DFT results

am-InGaZnO4, In atom (with a share of the trapped electrons; neighbours O at 2.16, 2.23, 2.32 and 2.39 Å; nearest metal Ga at 3.30 Å; 3.45 Å from the defect) at interstitial H (charge -1; as a hydroxyl; nearest metals Ga at 2.4 Å, Ga at 2.5 Å, Ga at 2.7 Å, In at 2.8 Å and Ga at 2.9 Å); r2SCAN (remark: such values missed their lab check, which had only other elements; a learned potential made the glass; it may ionize in a larger cell; metals trap two of the electrons, and in HSE06 such forms are almost never as stable as charge +1); nuclear quadrupole interaction constant C_Q(¹¹⁵In) -216 MHz; quadrupole asymmetry parameter η 0.21